When C6H14Cl2CuN6O4 [P21/c, #14] is calculated with r²SCAN+rVV10, the site moments (Cu) is 0.61 μB and the site moments (Cl) is 0.08 μB.